Simulation summary

clean GaN(101̄0), surface Ga atom (bonded to 3 N, and to C of the adsorbate; 0.1 Å above the adsorbate-free surface's top heavy atom) beside intact adsorbed C2H4, coverage 1.01 per nm²; r2SCAN on r2SCAN+rVV10 geometries; Bader effective charge of gallium in the ground state 1.49 e; Ga Bader charge (core-hole state, incl. hole charge) 1.77 e